First-principles data

formula & space group & case & theory & remark & formation energy [eV] \\
\hline
HfZrTaSe6 & - & neutral Se vacancy (next to 2 Ta and 1 Zr) in a sheet, 27-atom cell, from the pure elements & r²SCAN & - & 2.58 \\
Al$_{2}$PAs & #160 & neutral aluminum vacancy (next to 1 As and 3 P), 28-atom supercell, elemental reference states & r²SCAN & doubtful: it includes the strain energy of another functional's geometry & 5.42 \\
zinc-blende aluminium phosphide & #216 & neutral interstitial lithium, 32-atom supercell, P-rich conditions & PBE & doubtful: it includes the strain energy of another functional's geometry & 0.52 \\
nickel(II) tungstate & #13 & neutral nickel vacancy, 24-atom supercell, elemental reference states & r²SCAN+rVV10 & not the ground state & 4.86 \\
SnSiO$_{4}$ & #113 & neutral silicon vacancy, 24-atom supercell, elemental reference states & SevenNet-l3i5 (machine-learned potential) & - & 12.91 \\
Ba$_{7}$Ga$_{4}$As$_{9}$ & #59 & neutral native barium interstitial, 40-atom supercell, elemental reference states & r²SCAN & doubtful: it includes the strain energy of another functional's geometry & 1.88 \\
Nb6AlGa & Pm-3 & neutral Al vacancy, 32-atom cell, from the pure elements & r²SCAN+rVV10+SOC & doubtful: it includes the strain energy of another functional's geometry & 4.24 \\
Al$_{2}$AsSb & #8 & neutral arsenic vacancy (site 1 of 2), 32-atom supercell, elemental reference states & PBE & - & 3.61 \\
InGaTe2 & P4/mmm & neutral In vacancy, 32-atom cell, from the pure elements & r²SCAN & - & 0.52 \\
MoSSe & #164 & neutral selenium vacancy, 24-atom supercell, elemental reference states & SCAN & doubtful: it includes the strain energy of another functional's geometry & 2.72 \\
mercurous sulphate & #13 & neutral mercury vacancy, 28-atom supercell, elemental reference states & SevenNet-0+D3(BJ) (machine-learned potential) & - & 1.71 \\
GeSi2N4 & Pm & neutral N vacancy (site 8 of 8), 28-atom cell, from the pure elements & LDA & doubtful: it includes the strain energy of another functional's geometry & 6.16 \\